DFT results

formula  symmetry  system  functional  remark  limiting barrier from GaAs by HSE06 [eV]  barrier for holes from GaAs by HSE06 at the most stable face [eV]  barrier for electrons from GaAs by HSE06 at the most stable face [eV]
TbIBr2  C2/m  (001) surface  band alignment (HSE06, as a correction to r²SCAN+rVV10)  4f levels left out  0.43  2.23  0.43